Computed values

[r²SCAN] B-type scandia [C2/m, No. 12], uniaxial strain ∥ [001]: +1.5%, transverse dimensions constant: calculated smallest direct gap = 4.249 eV [measured: unstrained Sc2O3 (Ia-3): band gap 5.9 eV (single crystal)]
[LDA] InBN2 [P-4m2, No. 115]: calculated smallest direct gap = 0.854 eV
[r2SCAN+rVV10+SOC] Cs2HgClBr3 [Immm, No. 71], (100)-plane biaxial strain: +1%: calculated smallest direct gap = 2.277 eV
[GGA-PBEsol] LiCaTeI [R3m, No. 160]: calculated smallest direct gap = 2.949 eV